DFT results

Si(111) slab bearing a single chemisorbed OH on every top-layer atom, band of the O-H stretch of OH bonded to Hf and Si (2 modes per cell) at the reacting site after the step O-H* + HfCl4 → O-HfCl3* + HCl, 1.2 nm² cell by rev-vdW-DF2 (remark: an idealized termination; the product may have lower forms) => intensity-weighted harmonic frequency ΣI_iω_i/ΣI_i 3549 1/cm
hydroxylated monoclinic HfO2(-111), with 2.3 terminal OH and 2.3 bridging OH per nm², band of the bend of OH bonded to two Hf (the highest in wavenumber of 4 such; one mode per cell) at the reacting site after the step O-H* + SiH3(NSi2H6) → O-SiH3* + disilazane, 1.3 nm² cell by rev-vdW-DF2 (remark: such values missed their lab check in r2SCAN+rVV10; the product may have lower forms) => ω_harm 1039 1/cm
OH-terminated α-cristobalite SiO2(101) with 4.9 single Si-OH groups per nm², band of the O-H stretch of hydrogen-bonded OH bonded to Si (one mode per cell) at the reacting site after the step O-SiMe3* + MgCp2 → O-Mg(C5H5)* + Si(C5H5)Me3 (earlier: SiMe3(NMe2) binds at O-H and loses NMe2 as HNMe2), 1.6 nm² cell by rev-vdW-DF2 (remark: such values missed their lab check in r2SCAN+rVV10; the product may have lower forms) => ω_harm 3381 1/cm
bare Mo(110), band of the symmetric Mo-C stretch of CH3 bonded to three Mo (one mode per cell) at the reacting site after the step NMe2* → NMe* + CH3* (earlier: NMe2 is adsorbed alone), 1.1 nm² cell by PBEsol (remark: such values missed their lab check in r2SCAN+rVV10; the product may have lower forms) => ω_harm 404 1/cm